DFT results

| crystal | space group | functional | remark | formation energy [eV atom⁻¹] |
|---|---|---|---|---|
| Sr2Mg2Ag4Al3In | Cm | AM05 | doubtful: it includes the strain energy of another functional's geometry | -0.22 |